Calculations on Cl substituting for Al at the coincidence interface of IrAl(110) with Ta-terminated WC-type TaN(0001) (one solute atom per 1.14 nm², matched at 9:16 surface cells, rotated by 5.9°, TaN strained by -0.4% and -4.2%) with r2SCAN (remark: not checked against measurements; an idealized interface, with no sites tried inside the TaN) yield a segregation energy from a substitutional site in bulk IrAl (negative if bound) (most stable site) of -2.15 eV.